Computed values

RuCp2 adsorbed on GaN(0001), with three F for every four top Ga atoms, undissociated, 0.95 molecules/nm²
functional: HSE06-D3//r²SCAN+rVV10
remark: not checked against measurements; the slab has an unscreened polarization field; a bond of the surface opens
adsorption energy (negative if bound): -1.72 eV

IrF6 on Ir(211) with 3.7 preadsorbed B atoms per nm², 1.09 nm² of surface per periodic cell
functional: optB88-vdW//rev-vdW-DF2
remark: the same calculation in rev-vdW-DF2 missed its lab check on clean surfaces
adsorption energy (negative if bound): -4.44 eV

MoI4 on Mo(110) with 7.1 preadsorbed CH3 per nm², 1.12 nm² of surface per periodic cell
functional: r²SCAN+rVV10//rev-vdW-DF2
remark: the same calculation in rev-vdW-DF2 missed its lab check on clean surfaces; the layer rearranges into a higher form than its reference, and a lower one may exist; an adsorbed state may be short-lived
adsorption energy (negative if bound): -1.26 eV

GaMe3 adsorbed on InP(100)-(2×2), ending in P dimers with one H each, undissociated, 0.72 molecules/nm²
functional: r²SCAN+rVV10 in VASP
remark: not checked against measurements; at best metastable, as a reacted form is lower in r2SCAN+rVV10
adsorption energy (negative if bound): -0.96 eV

Sn(NMe2)4 adsorbed on hydroxylated monoclinic HfO2(001), with 7.6 bridging OH per nm², undissociated, 0.95 molecules/nm²
functional: RPBE-D3//r²SCAN+rVV10
remark: not checked against measurements; at best metastable, as a reacted form is lower in r2SCAN+rVV10
adsorption energy (negative if bound): -1.69 eV

HI adsorbed on the (0001) surface of Ru precovered with 1.9 chd per nm², 1.59 nm² cell, chd: 1,3-cyclohexadiene
functional: r²SCAN+rVV10//rev-vdW-DF2
remark: the same calculation in rev-vdW-DF2 missed its lab check on clean surfaces
adsorption energy (negative if bound): -0.82 eV

W(CO)6 adsorbed on the clean Cu(100) surface, undissociated, 0.99 molecules/nm²
functional: vdW-DF2
remark: the same calculation in r2SCAN+rVV10 missed its lab check; at best metastable, as a reacted form is lower in r2SCAN+rVV10
adsorption energy (negative if bound): -0.34 eV

SiF2I2 adsorbed on Si-terminated HfSi(210) (axes b < c < a)
functional: rev-vdW-DF2
remark: this method missed its lab check; an adsorbate has partly split
adsorption energy (negative if bound): -2.07 eV
formation energy (against HF(g), SiH4(g), HI(g) and H2(g)): -5.83 eV

EtOH adsorbed on hydroxylated monoclinic ZrO2(001), with 7.5 bridging OH per nm², undissociated, 0.93 molecules/nm²
functional: HSE06-D3//r²SCAN+rVV10
remark: not checked against measurements
adsorption energy (negative if bound): -1.07 eV

Ru(C6H6)(chd) adsorbed on Al-terminated RuAl(100) precovered with 6.2 CH3 per nm², 1.61 nm² cell, chd: 1,3-cyclohexadiene
functional: rev-vdW-DF2
remark: this method missed its lab check on clean surfaces
adsorption energy (negative if bound): -0.78 eV
change in adsorption energy from the clean surface (positive if weaker): -0.14 eV

HI on the Si-terminated PtSi(011) surface (axes b < a < c) with a precoverage of 6.3 I per nm², 1.58 nm² of surface per periodic cell
functional: rev-vdW-DF2
remark: this method missed its lab check on clean surfaces; the surface itself rearranges
adsorption energy (negative if bound): -0.25 eV

H2O adsorbed on the (111) face of rhodium already covered with 1.9 cyclopentadienyl ligands per square nanometer, 1.57 nm² of surface per periodic cell
functional: r²SCAN+rVV10//rev-vdW-DF2
remark: the same calculation in rev-vdW-DF2 missed its lab check on clean surfaces; the slab's lower magnetic state isn't used
adsorption energy (negative if bound): -0.48 eV